* Y3RhIr2Zn2In (Amm2): r²SCAN L* (CIELAB colour) 79, redness (a*) -1, CIELAB yellow-blue coordinate b* 2, CIELAB chroma C* 2
* Pd-Rh-Sn compound Pd2RhSn (P4/mmm): r²SCAN L* (CIELAB colour) 82, redness (a*) 1, CIELAB yellow-blue coordinate b* 0.00, CIELAB chroma C* 2
* Pd-Cu-Zn compound Pd2Cu2Zn7 (Imm2): r²SCAN L* (CIELAB colour) 84, redness (a*) 1, CIELAB yellow-blue coordinate b* 7, CIELAB chroma C* 7
* Y-Ti-Co compound YTiCo (P4/nmm): r²SCAN L* (CIELAB colour) 73, redness (a*) 10, CIELAB yellow-blue coordinate b* -8, CIELAB chroma C* 12
* Zr-Zn compound Zr4Zn (I4/m): r²SCAN L* (CIELAB colour) 83, redness (a*) -2, CIELAB yellow-blue coordinate b* 3, CIELAB chroma C* 4
* barium aluminum antimonide (Ba5Al5Sb) (P-6m2): r²SCAN L* (CIELAB colour) 74, redness (a*) 2, CIELAB yellow-blue coordinate b* -1, CIELAB chroma C* 2
* iron tantalum germanide (Fe2TaGe) (Fm-3m): r²SCAN L* (CIELAB colour) 75, redness (a*) 1, CIELAB yellow-blue coordinate b* 2, CIELAB chroma C* 2
* Sr2Au3Al4Si (P-4m2): r²SCAN L* (CIELAB colour) 79, redness (a*) 3, CIELAB yellow-blue coordinate b* 2, CIELAB chroma C* 4